{"formula": "amorphous SiO2 film surface with an areal OH density of 4.1/nm²", "case": "reaction C4H12NSi* + NH3 → C4H14N2Si + H* at a full inhibitor layer of bis(dimethylamino)dimethylsilane (bound by SiMe2(NMe2)2 + H* → SiC4H12N* + C2H7N; 2.1 per nm²), A = 1.45 nm², P = 10 Pa", "xc": "transition-state theory on ωB97M-V//r2SCAN+rVV10", "remark": "r2SCAN+rVV10 missed its lab check on layers' densities and losses; one patch of a glass that a learned potential made; the slab has a lower form", "Arrhenius activation energy of the reaction from the adsorbed state (250 °C) [eV]": 1.18, "log10 of the rate constant of the reaction from the adsorbed state in s⁻¹ (250 °C)": -0.4, "log10 of the reverse rate constant in s⁻¹ (250 °C)": 5.3, "Arrhenius activation energy of desorption of the gaseous product (250 °C) [eV]": 0.94, "log10 of the rate constant of desorption of the gaseous product in s⁻¹ (250 °C)": 9.6, "log10 of the reaction probability per collision (250 °C)": -13.8}
{"formula": "amorphous Al2O3 film surface with an areal OH density of 7.2/nm²", "case": "reaction O-H* + Mo(MeCp)(CO)2(NO) → O-Mo(CO)2(NO)* + MeCpH (Mo(MeCp)(CO)2(NO) = dicarbonyl(methylcyclopentadienyl)(nitrosyl)molybdenum) at a full inhibitor layer of (dimethylamino)trimethylsilane (bound by SiMe3(NMe2) + H* → SiC3H9* + C2H7N; 2.7 per nm²), A = 1.11 nm², P = 10 Pa", "xc": "transition-state theory on optB88-vdW//r2SCAN+rVV10", "remark": "not checked against measurements; from a constrained structure, not a true saddle; one patch of a glass that a learned potential made; the slab has a lower form; with estimated vibrations", "Arrhenius activation energy of the reaction from the adsorbed state (250 °C) [eV]": 2.34, "log10 of the rate constant of the reaction from the adsorbed state in s⁻¹ (250 °C)": -10.8, "log10 of the reverse rate constant in s⁻¹ (250 °C)": 12.5, "log10 of the reaction probability per collision (250 °C)": -20.7}
{"formula": "Ru(0001) (clean surface)", "case": "reaction Ru(tmm)(CO)3 → C7H5O3Ru* + H* (by C-H scission; Ru(tmm)(CO)3 = tricarbonyl(trimethylenemethane)ruthenium) at a full inhibitor layer of pentanenitrile (bound by BuCN → C5H8N* + ½ H2; 2.5 per nm²), A = 1.57 nm², P = 10 Pa", "xc": "transition-state theory on r2SCAN+rVV10", "remark": "not checked against measurements; with estimated vibrations", "Arrhenius activation energy of the reaction from the adsorbed state (250 °C) [eV]": 0.94, "log10 of the prefactor of the reaction from the adsorbed state in s⁻¹ (250 °C)": 12.5, "log10 of the rate constant of the reaction from the adsorbed state in s⁻¹ (250 °C)": 3.4, "log10 of the reverse rate constant in s⁻¹ (250 °C)": 8.4, "log10 of the reaction probability per collision (250 °C)": -8.3}
{"formula": "Cu(111) (clean surface)", "case": "reaction [CH3S]* + Hf(NMe2)4 → NMe2* + [CH3S]Hf(NMe2)3 (Hf(NMe2)4 = tetrakis(dimethylamido)hafnium) at a full inhibitor layer of methanethiol (bound by MeSH → CH3S* + ½ H2; 6.1 per nm²), less one molecule per cell,, A = 1.48 nm², P = 10 Pa", "xc": "transition-state theory on optB88-vdW//r2SCAN+rVV10", "remark": "not checked against measurements; with estimated vibrations", "Arrhenius activation energy of the reaction from the adsorbed state (250 °C) [eV]": 0.66, "log10 of the rate constant of the reaction from the adsorbed state in s⁻¹ (250 °C)": 6.7, "log10 of the reverse rate constant in s⁻¹ (250 °C)": 9.9, "Arrhenius activation energy of desorption of the gaseous product (250 °C) [eV]": 1.19, "log10 of the rate constant of desorption of the gaseous product in s⁻¹ (250 °C)": 9.5, "log10 of the reaction probability per collision (250 °C)": -11.1}
{"formula": "β-Si3N4(0001) with 6.0 OH and 6.0 NH per nm², carrying the product of O-H* + MoO2(acac)2 → O-MoO2(acac)* + Hacac", "case": "reaction MoO2(acac)* + H2 → MoHO2* + Hacac, A = 1.50 nm², P = 10 Pa", "xc": "transition-state theory on ωB97M-V//r2SCAN+rVV10", "remark": "not checked against measurements; the slab has a lower form", "Arrhenius activation energy of the reaction from the adsorbed state (250 °C) [eV]": 1.39, "log10 of the rate constant of the reaction from the adsorbed state in s⁻¹ (250 °C)": -3.8, "log10 of the reverse rate constant in s⁻¹ (250 °C)": 9.2, "Arrhenius activation energy of desorption of the gaseous product (250 °C) [eV]": 0.70, "log10 of the rate constant of desorption of the gaseous product in s⁻¹ (250 °C)": 11.5, "log10 of the reaction probability per collision (250 °C)": -16.4}
{"formula": "amorphous HfO2 film surface with an areal OH density of 6.7/nm²", "case": "reaction [C2H5S]* + Hf(NMe2)4 → NMe2* + [C2H5S]Hf(NMe2)3 (Hf(NMe2)4 = tetrakis(dimethylamido)hafnium) at a full inhibitor layer of ethanethiol (bound by EtSH + OH* → C2H5S* + H2O; 3.3 per nm²), A = 1.19 nm², P = 10 Pa", "xc": "transition-state theory on optB88-vdW//r2SCAN+rVV10", "remark": "not checked against measurements; from a constrained structure, not a true saddle; one patch of a glass that a learned potential made; the products lie above the transition state; with estimated vibrations", "Arrhenius activation energy of the reaction from the adsorbed state (250 °C) [eV]": 0.71, "log10 of the rate constant of the reaction from the adsorbed state in s⁻¹ (250 °C)": 6.3, "log10 of the reaction probability per collision (250 °C)": -10.6}
{"formula": "W(110) (clean surface)", "case": "reaction Ta(NtBu)(NMe2)3 → C10H26N4Ta* + H* (by C-H scission; Ta(NtBu)(NMe2)3 = (tert-butylimido)tris(dimethylamido)tantalum) at a full inhibitor layer of butanethiol (bound by BuSH → C4H9* + S* + ½ H2; 2.7 per nm²), less one molecule per cell,, A = 1.48 nm², P = 10 Pa", "xc": "transition-state theory on r2SCAN+rVV10", "remark": "not checked against measurements; an unconfirmed saddle; the inhibitors move aside, over an unknown barrier; with estimated vibrations", "Arrhenius activation energy of the reaction from the adsorbed state (250 °C) [eV]": 0.68, "log10 of the prefactor of the reaction from the adsorbed state in s⁻¹ (250 °C)": 13.1, "log10 of the rate constant of the reaction from the adsorbed state in s⁻¹ (250 °C)": 6.6, "log10 of the reverse rate constant in s⁻¹ (250 °C)": -1.6, "log10 of the reaction probability per collision (250 °C)": -6.1}
{"formula": "amorphous TiO2 film surface with an areal OH density of 4.1/nm²", "case": "reaction O-H* + MoCl5 → O-MoCl4* + HCl at a full inhibitor layer of trimethoxy(propyl)silane (bound by Si(nPr)(OMe)3 + H* → SiC5H13O2* + CH4O; 2.0 per nm²), A = 1.46 nm², P = 10 Pa", "xc": "transition-state theory on rev-vdW-DF2//r2SCAN+rVV10", "remark": "not checked against measurements; from a constrained structure, not a true saddle; one patch of a glass that a learned potential made; with estimated vibrations", "Arrhenius activation energy of the reaction from the adsorbed state (400 °C) [eV]": 0.76, "log10 of the rate constant of the reaction from the adsorbed state in s⁻¹ (400 °C)": 5.5, "log10 of the reaction probability per collision (400 °C)": -7.0}
{"formula": "clean TiN(100)", "case": "reaction MoF6 → MoF5* + F* at a full inhibitor layer of acetylacetone (enol) (bound by Hacac → C5H7O2* + ½ H2; 3.4 per nm²), A = 1.78 nm², P = 10 Pa", "xc": "transition-state theory on optB88-vdW//r2SCAN+rVV10", "remark": "not checked against measurements; each molecule is taken to wait as the bound ion; from a constrained structure, not a true saddle; its electronic state is in doubt; the adsorbed precursor is ionized, so this holds only at about one per cell; the top may be a constrained point on the way into the layer; with estimated vibrations", "Arrhenius activation energy of the reaction from the adsorbed state (400 °C) [eV]": 1.66, "log10 of the rate constant of the reaction from the adsorbed state in s⁻¹ (400 °C)": -0.3, "log10 of the forward rate per site in s⁻¹, ignoring the reverse reaction (400 °C)": -1.3}